1. ClF3 adsorbed on bare TiSi2(001), Strukturbericht type C54, coverage 0.64 per nm², reacted: split into Cl (on Ti) and 3 × F (on Ti), 3 Cl-F bonds opened: r2SCAN+rVV10 (remark: the thin slab distorts; the surface is metastable, as it has a lower form) nonlocal dispersion contribution to the adsorption energy -0.21 eV
2. CO adsorbate on CoSi2(111), Si-terminated: r2SCAN+rVV10//rev-vdW-DF2 (remark: the same calculation in rev-vdW-DF2 missed its lab check) energy of adsorption (negative = exothermic) -1.75 eV, ΔE_form with CH4, H2O and H2 gases as the energy reference 1.32 eV
3. Ru(0001) clean surface, reaction C5H5* → C5H4* + H* (ligand's decomposition on a metal; following CpH → C5H5* + H), 1.01 nm² supercell: transition-state theory on r2SCAN+rVV10 log₁₀ of the first-order rate constant for barrier crossing at 100 °C, in s⁻¹ 2.5, log₁₀ of the first-order rate constant for barrier crossing at 200 °C, in s⁻¹ 4.7, log₁₀ of the first-order rate constant for barrier crossing at 300 °C, in s⁻¹ 6.2, log₁₀ of the first-order rate constant for barrier crossing at 400 °C, in s⁻¹ 7.2
4. rock-salt-structured MgO with Mg-site Be substitution (1 in 16 f.u.), (001) thin film at a biaxial misfit strain of -2%, Cm symmetry, a ≤ b in pseudocubic notation: PBEsol on r2SCAN+rVV10 geometries (remark: not checked against measurements) mean Born effective charge Z*aa of Mg 1.94 e, ⟨Z*bb⟩ of Mg 1.94 e, mean Born effective charge Z*cc of Mg 1.97 e, mean Born effective charge Z*aa of Be 2.12 e, ⟨Z*bb⟩ of Be 2.12 e, mean Born effective charge Z*cc of Be 2.01 e
5. amorphous 2:1:2 indium-gallium-zinc oxide, Ga atom (bonded to 4 O; 2.93 Å from the defect) at interstitial H (charge +1; as a hydroxyl; nearest metals Ga at 2.3 Å, Zn at 2.4 Å, Ga at 2.5 Å, Ga at 2.9 Å and In at 3.3 Å): LAK on r2SCAN geometries (remark: such values missed their lab check; a learned potential made the glass; includes a lasting rearrangement of the glass) C_Q (e²qQ/h) of ⁷¹Ga 14.0 MHz
6. Zn-doped monoclinic Hf0.5Zr0.5O2 (P21/c) with Zn on 3.12% of cation sites and charge-compensating vacancies on 1.56% of O sites, lattice-matched to the polar phase's (001) plane under -2% biaxial strain, own minimum-energy orientation, cation disorder from a single Zr16Hf15ZnO63 SQS: DFT-PBEsol (remark: not checked against measurements) ⟨ε^S⟩, static relative permittivity 18.4, clamped static out-of-plane κ for the long axis along the film normal and the 2-fold axis in the film plane 15.9, average high-frequency dielectric constant ε∞ 5.13, smallest principal static relative permittivity, strain-clamped 15.5, second-largest principal static permittivity at constant strain 19.4, largest principal static εr at constant strain 20.3
7. BP (F-43m, cubic), undissociated screw dislocation, Burgers vector 1/2⟨110⟩, line along ⟨110⟩, core structure: glide set, reconstructed with a double period, dipole array with cores 16 Å apart: HSE06 on r2SCAN geometries (remark: not checked against measurements) line energy of the dislocation, sum of core energy and elastic strain energy 1.733 eV/Å
8. Rh(CH3)Cl2* → RhCl2* + CH3* on Al/Rh-terminated RhAl(110): optB88-vdW//rev-vdW-DF2 (remark: this method puts whole depositions too far uphill) surface reaction energy ΔE, each adsorbate in its own cell -0.24 eV
9. Si, Au interstitial, charge state +1, free-carrier scattering neglected, defect concentration 1 × 10²⁰ cm⁻³: r2SCAN + T-matrix and Boltzmann transport (remark: this method missed its lab check on dopants that give free carriers; rough, as an atom is too loosely held to be harmonic) reduction in lattice thermal conductivity at 300 K 73 %, extra thermal resistivity at T = 300 K 16 m K/kW
10. HCO on the (110) surface of molybdenum precovered with 7.1 fluorine atoms per nm², supercell area of 1.12 nm²: rev-vdW-DF2 (remark: this method missed its lab check on clean surfaces; the layer rearranges into a higher form than its reference, and a lower one may exist) ΔE_form with CH4, H2O and H2 gases as the energy reference 0.67 eV, ΔE_ads relative to the clean surface (positive = weaker adsorption) 0.48 eV
11. the gas-phase oxidative addition Ru(cymene) + HI → RuH(cymene)I, cymene: p-cymene: PBE0-D3(BJ)//ωB97X-D3(BJ) (ωB97X-V for some structures) (remark: the same calculation in ωB97M-V missed its lab check on transition metals' reaction enthalpies) ΔH_rxn at 298 K -279.2 kJ/mol
12. reaction V(SH)3(g) + e⁻ → V(SH)2⁺(g) + SH⁻(g) + e⁻: B2GP-PLYP-D3(BJ)//ωB97X-D3(BJ) (remark: not checked against measurements; spin-contaminated) thermodynamic threshold energy at 0 K 8.76 eV
13. ZrCd (P4/nmm, tetragonal), after r2SCAN structural relaxation: DFT-r2SCAN G/A (ballistic) across (001) 0.364 ×10¹⁵ S/m², G/A (ballistic) across (100) 0.595 ×10¹⁵ S/m², G/A (ballistic) across (110) 0.632 ×10¹⁵ S/m², G/A (ballistic) across (101) 0.586 ×10¹⁵ S/m², G/A (ballistic) across (111) 0.629 ×10¹⁵ S/m²
14. unpassivated, adsorbate-free p(2x2) Si0.5Ge0.5(100) with buckled surface dimers, PCl3 adsorbed, surface cell area 1.22 nm²: r2SCAN+rVV10 (remark: not checked against measurements; one random arrangement of the alloy) energy change on adsorption of the intact molecule (negative if bound) -1.12 eV
15. β-phase Si3N4(10-10) with surface group densities of 4.5 nm⁻² (NH2) and 4.5 nm⁻² (NH), reaction NH2* + H2S → SH* + NH3 (surface group's replacement), 1.32 nm² supercell: ωB97M-V//r2SCAN+rVV10 with a CCSD(T) cluster correction (remark: not checked against measurements) activation barrier relative to an intermediate 0.94 eV, relative energy of the transition state (zero = separated reactants) 0.61 eV, barrier for the back reaction of the adsorbed products 0.70 eV, energetic span δE, max(Ej − Ei) with state j after state i, desorption included 0.99 eV
16. reduced-density amorphous SiO2, reaction Si-O + H2O → Si-OH + H-O of one molecule with one Si-O bond, for cleavage of one 1.63 Å bond selected for a low transition-state energy, where the attacked Si has 4 O neighbors and the departing O has 2 Si neighbors, with an Si–O–Si angle of 125°: rev-vdW-DF2 on r2SCAN+rVV10 geometries (remark: the same calculation in r2SCAN+rVV10 missed its lab check on reaction energies; the glass is a bond-switching model) product-state energy with the free molecule plus empty glass as the zero of energy (negative = more stable) -0.25 eV